Calculated properties

When the beta-NaFeO2-type magnesium silicon nitride(100) surface (film 13.3 angstroms in thickness) is calculated with DFT (PBE), the surface energy σ is 1.87 J/m^2.
When the rhombohedral Cd₅S₄Se(112̄0) surface (R3m) (film 8.3 angstroms in thickness) is calculated with DFT (PBEsol), the surface energy σ is 0.39 J/m^2.
When the tetragonal LaPd₂Al₂(100) surface (P4/nmm) (film 4.4 angstroms in thickness) is calculated with DFT (PBEsol), the surface energy σ is 1.31 J/m^2.
We ran PET-OMat-S (machine-learned potential) on the monoclinic Ga₃AlPAs₃(010) surface (Cm) (film 4.0 angstroms in thickness) and found that its surface energy σ is 0.50 J/m^2.
When the wurtzite lithium chloride(101̄0) surface (film 3.4 angstroms in thickness) is calculated with DFT (PBE), the surface energy σ is 0.14 J/m^2.
We ran revPBE on the tetragonal B₂Te₅(100) surface (I4/m) (film 11.5 angstroms in thickness) (remark: doubtful: it includes the strain energy of another functional's geometry) and found that its surface energy σ is 0.09 J/m^2.
We ran r2SCAN+SOC on the (11-20) surface of SrPtZnGa (R3m) (8.7 Å film) (remark: doubtful: it includes the strain energy of another functional's geometry) and found that its surface energy σ is 0.96 J/m^2.
We ran PET-OMat-S (machine-learned potential) on the monoclinic Mn₂Cu₃(100) surface (C2/m) (film 3.7 angstroms in thickness) and found that its surface energy σ is 1.69 J/m^2.
When the (10-10) surface of wurtzite CdSe (P63mc) (3.7 Å film) is calculated with MACE-MPA-0 (machine-learned potential), the surface energy σ is 0.19 J/m^2.
We ran DFT (PBEsol) on the orthorhombic ZrNiGe₂(100) surface (Pmn2₁) (film 7.9 angstroms in thickness) (remark: doubtful: it includes the strain energy of another functional's geometry) and found that its surface energy σ is 1.47 J/m^2.
When the rhombohedral Ga₂PBi(112̄0) surface (R3m) (film 6.3 angstroms in thickness) is calculated with DFT (PBE), the surface energy σ is 0.35 J/m^2.
When the orthorhombic zinc germanium nitride(100) surface (Pna2₁) (film 10.9 angstroms in thickness) is calculated with PET-OMAD-S (machine-learned potential), the surface energy σ is 1.69 J/m^2.
We ran DFT (r2SCAN) on the tetragonal LaFeSi(100) surface (P4/nmm) (film 8.1 angstroms in thickness) (remark: doubtful) and found that its surface energy σ is 1.45 J/m^2.
We ran r2SCAN+rVV10 on the hexagonal ZrWN₂(112̄0) surface (P6̄m2) (film 5.5 angstroms in thickness) (remark: doubtful: it includes the strain energy of another functional's geometry) and found that its surface energy σ is 1.01 J/m^2.
When the monoclinic NbVO₅(010) surface (Cm) (film 9.2 angstroms in thickness) is calculated with r2SCAN+rVV10 (remark: doubtful: it includes the strain energy of another functional's geometry), the surface energy σ is 0.86 J/m^2.
We ran PET-OMAD-S (machine-learned potential) on the fcc rhodium(311) surface (film 17.1 angstroms in thickness) and found that its surface energy σ is 2.66 J/m^2.